First-principles data

[HISS] 4H-silicon carbide [P6_3mc], Ir in an interstitial position (Ir_i), total magnetic moment 1 μB for q = 0 and 0 μB for q = -1 (remark: such values missed their lab check): Franck–Condon energy E_FC in final charge state 0, from the ground-state geometry of initial charge state -1 = 0.66 eV, Huang–Rhys factor in charge state 0, starting from the geometry of charge state -1 = 22, effective vibrational energy ħΩ of the charge 0 state along the 0/-1 configuration coordinate = 28 meV, Franck–Condon energy E_FC in final charge state -1, from the ground-state geometry of initial charge state 0 = 0.67 eV, Huang–Rhys factor in charge state -1, starting from the geometry of charge state 0 = 24, effective vibrational energy ħΩ of the charge -1 state along the 0/-1 configuration coordinate = 25 meV
[DD-r2SCAN] monoclinic hafnium oxide, N at the O position (NO), 3-fold Hf-coordinated O site, mean distance 2.08 Å, total magnetic moment 1 μB for q = +4 and 0 μB for q = +3, metastable configuration for q = +4 (remark: it has rearranged away from the named sites; one charge is never the lowest (negative U); such values missed their lab check): Franck–Condon energy E_FC in final charge state +4, from the ground-state geometry of initial charge state +3 = 1.44 eV, Huang–Rhys factor in charge state +4, starting from the geometry of charge state +3 = 35, effective vibrational energy ħΩ of the charge +4 state along the +4/+3 configuration coordinate = 36 meV, Franck–Condon energy E_FC in final charge state +3, from the ground-state geometry of initial charge state +4 = 1.44 eV, Huang–Rhys factor in charge state +3, starting from the geometry of charge state +4 = 37, effective vibrational energy ħΩ of the charge +3 state along the +4/+3 configuration coordinate = 34 meV
[DD-r2SCAN] quartz (silica) [P3_221], Pb at the Si position (PbSi), total magnetic moment 0 μB for q = 0 and 1 μB for q = -1 (remark: such values missed their lab check): Franck–Condon energy E_FC in final charge state 0, from the ground-state geometry of initial charge state -1 = 1.82 eV, Franck–Condon energy E_FC in final charge state -1, from the ground-state geometry of initial charge state 0 = 1.52 eV
[DFT-HSE06] silicon-I, Ga-C pair (Ga_Si–C_i), spin state with total moment 1 μB for defect charge 0 and 0 μB for defect charge -1, metastable form of the defect at charge 0 (remark: such values missed their lab check): Franck–Condon energy E_FC in final charge state 0, from the ground-state geometry of initial charge state -1 = 0.11 eV, Huang–Rhys factor in charge state 0, starting from the geometry of charge state -1 = 3.7, effective vibrational energy ħΩ of the charge 0 state along the 0/-1 configuration coordinate = 28 meV, Franck–Condon energy E_FC in final charge state -1, from the ground-state geometry of initial charge state 0 = 0.11 eV, Huang–Rhys factor in charge state -1, starting from the geometry of charge state 0 = 3.7, effective vibrational energy ħΩ of the charge -1 state along the 0/-1 configuration coordinate = 29 meV
[HISS] β-silicon nitride, S at the N position (SN), N sublattice position coordinated by 3 Si atoms, mean separation 1.73 Å, total spin magnetization 1 μB (charge state 0), 0 μB (charge state -1) (remark: one charge is never the lowest (negative U); such values missed their lab check): Franck–Condon energy E_FC in final charge state 0, from the ground-state geometry of initial charge state -1 = 1.36 eV, Huang–Rhys factor in charge state 0, starting from the geometry of charge state -1 = 29, effective vibrational energy ħΩ of the charge 0 state along the 0/-1 configuration coordinate = 43 meV, Franck–Condon energy E_FC in final charge state -1, from the ground-state geometry of initial charge state 0 = 1.47 eV, Huang–Rhys factor in charge state -1, starting from the geometry of charge state 0 = 28, effective vibrational energy ħΩ of the charge -1 state along the 0/-1 configuration coordinate = 48 meV
[DD-r2SCAN] wurtzite gallium nitride, Sn-vacancy pair (SnGa–VN), total magnetic moment 1 μB for q = +1 and 0 μB for q = 0 (remark: a lower electronic state was found; such values missed their lab check): Franck–Condon energy E_FC in final charge state +1, from the ground-state geometry of initial charge state 0 = 0.79 eV, Huang–Rhys factor in charge state +1, starting from the geometry of charge state 0 = 38, effective vibrational energy ħΩ of the charge +1 state along the +1/0 configuration coordinate = 18 meV, Franck–Condon energy E_FC in final charge state 0, from the ground-state geometry of initial charge state +1 = 0.74 eV, Huang–Rhys factor in charge state 0, starting from the geometry of charge state +1 = 29, effective vibrational energy ħΩ of the charge 0 state along the +1/0 configuration coordinate = 22 meV
[HISS] InGaZnO4 (IGZO) [P2/m], vacancy-vacancy pair (VGa–VO), cation-ordered structure, O site coordinated by 2 Ga + 2 Zn (mean distance 1.99 Å), total magnetic moment 1 μB for q = 0 and 0 μB for q = -1 (remark: such values missed their lab check): Franck–Condon energy E_FC in final charge state 0, from the ground-state geometry of initial charge state -1 = 1.19 eV, Huang–Rhys factor in charge state 0, starting from the geometry of charge state -1 = 41, effective vibrational energy ħΩ of the charge 0 state along the 0/-1 configuration coordinate = 25 meV, Franck–Condon energy E_FC in final charge state -1, from the ground-state geometry of initial charge state 0 = 1.43 eV, Huang–Rhys factor in charge state -1, starting from the geometry of charge state 0 = 43, effective vibrational energy ħΩ of the charge -1 state along the 0/-1 configuration coordinate = 30 meV
[HISS] alpha-alumina [R-3c], Rh at the Al position (RhAl), total magnetic moment 1 μB for q = -3 and 0 μB for q = -4 (remark: one charge is never the lowest (negative U); an unsure charge correction; such values missed their lab check): Franck–Condon energy E_FC in final charge state -3, from the ground-state geometry of initial charge state -4 = 1.88 eV, Huang–Rhys factor in charge state -3, starting from the geometry of charge state -4 = 62, effective vibrational energy ħΩ of the charge -3 state along the -3/-4 configuration coordinate = 26 meV, Franck–Condon energy E_FC in final charge state -4, from the ground-state geometry of initial charge state -3 = 1.79 eV, Huang–Rhys factor in charge state -4, starting from the geometry of charge state -3 = 50, effective vibrational energy ħΩ of the charge -4 state along the -3/-4 configuration coordinate = 30 meV